First-principles data

[r²SCAN+U] PaUO4 (space group #141): average Bader volume of Pa = 15.6 Å³, average Bader volume of U = 17.1 Å³, average Bader volume of O = 12.4 Å³
[r2SCAN meta-GGA] NaMgIrH4 (space group #11): average Bader volume of Na = 9.4 Å³, average Bader volume of Mg = 5.8 Å³, average Bader volume of Ir = 23.6 Å³, average Bader volume of H = 9.6 Å³
[r2SCAN meta-GGA] Mg2Zr3TiC2 (space group #156): average Bader volume of Mg = 16.5 Å³, average Bader volume of Zr = 20.1 Å³, average Bader volume of Ti = 17.9 Å³, average Bader volume of C = 17.2 Å³
[r2SCAN meta-GGA] BaSbO(BO3) (space group #62): average Bader volume of Ba = 24.0 Å³, average Bader volume of Sb = 20.6 Å³, average Bader volume of B = 1.6 Å³, average Bader volume of O = 15.4 Å³
[r2SCAN meta-GGA] Nb2Co2Ni (space group Immm): average Bader volume of Nb = 14.2 Å³, average Bader volume of Co = 13.3 Å³, average Bader volume of Ni = 13.1 Å³
[r2SCAN meta-GGA] CoRh2Zn (space group #225): average Bader volume of Co = 10.4 Å³, average Bader volume of Rh = 15.9 Å³, average Bader volume of Zn = 10.4 Å³
[r²SCAN+rVV10] Na2InPuTe4 (space group P2/m): average Bader volume of Na = 10.2 Å³, average Bader volume of In = 20.4 Å³, average Bader volume of Pu = 22.9 Å³, average Bader volume of Te = 46.5 Å³
[r2SCAN meta-GGA] SrCaMgSi2O7 (space group #4): average Bader volume of Sr = 17.1 Å³, average Bader volume of Ca = 12.5 Å³, average Bader volume of Mg = 5.0 Å³, average Bader volume of Si = 2.8 Å³, average Bader volume of O = 17.0 Å³
[r2SCAN meta-GGA] KOH·H2O (space group #14): average Bader volume of K = 19.6 Å³, average Bader volume of O = 18.4 Å³, average Bader volume of H = 1.7 Å³
[r2SCAN meta-GGA] GdP5 (space group #11): average Bader volume of Gd = 17.9 Å³, average Bader volume of P = 21.3 Å³
[r2SCAN meta-GGA] SrPdCuSb2 (space group #119): average Bader volume of Sr = 19.9 Å³, average Bader volume of Pd = 22.3 Å³, average Bader volume of Cu = 16.4 Å³, average Bader volume of Sb = 28.9 Å³
[r2SCAN meta-GGA] MnGaAl3 (space group Imma): average Bader volume of Mn = 18.9 Å³, average Bader volume of Ga = 19.5 Å³, average Bader volume of Al = 12.7 Å³
[r²SCAN+rVV10] BaLaAgS3 (space group C2/m): average Bader volume of Ag = 22.1 Å³, average Bader volume of Ba = 26.4 Å³, average Bader volume of La = 20.7 Å³, average Bader volume of S = 29.5 Å³
[r²SCAN+rVV10] Sr4OBr6 (space group #186): average Bader volume of Sr = 18.8 Å³, average Bader volume of O = 17.0 Å³, average Bader volume of Br = 36.9 Å³
[r2SCAN meta-GGA] Ti3Ge (space group #82): average Bader volume of Ti = 14.2 Å³, average Bader volume of Ge = 24.5 Å³
[r2SCAN meta-GGA] Ra2EuSbO6 (space group #225): average Bader volume of Ra = 25.8 Å³, average Bader volume of Eu = 14.4 Å³, average Bader volume of Sb = 8.9 Å³, average Bader volume of O = 14.0 Å³
[r2SCAN meta-GGA] CsRbAlF6 (space group #156): average Bader volume of Cs = 31.5 Å³, average Bader volume of Rb = 25.6 Å³, average Bader volume of Al = 3.0 Å³, average Bader volume of F = 15.3 Å³
[r2SCAN meta-GGA] ordered In0.5Al0.5F3 (space group #163): average Bader volume of In = 11.1 Å³, average Bader volume of Al = 3.0 Å³, average Bader volume of F = 13.6 Å³
[r2SCAN meta-GGA] Ag4Zn5Ga2 (space group #12): average Bader volume of Ag = 17.7 Å³, average Bader volume of Zn = 14.8 Å³, average Bader volume of Ga = 17.0 Å³
[r2SCAN meta-GGA] TaFeNiPt (space group Pmmm): average Bader volume of Ta = 12.8 Å³, average Bader volume of Fe = 11.2 Å³, average Bader volume of Ni = 11.7 Å³, average Bader volume of Pt = 18.6 Å³
[r2SCAN meta-GGA] Ni4ZnGa3 (space group #123): average Bader volume of Ni = 12.0 Å³, average Bader volume of Zn = 11.1 Å³, average Bader volume of Ga = 11.8 Å³
[r²SCAN+rVV10] SrSe3 (space group Pc): average Bader volume of Sr = 19.6 Å³, average Bader volume of Se = 31.1 Å³
[r²SCAN+U] FePtGaO6 (space group #163): average Bader volume of Fe = 7.9 Å³, average Bader volume of Pt = 11.3 Å³, average Bader volume of Ga = 6.7 Å³, average Bader volume of O = 11.3 Å³
[r²SCAN+U] Na4Ni3MnO8 (space group C2/m): average Bader volume of Na = 7.4 Å³, average Bader volume of Ni = 8.2 Å³, average Bader volume of Mn = 6.8 Å³, average Bader volume of O = 12.2 Å³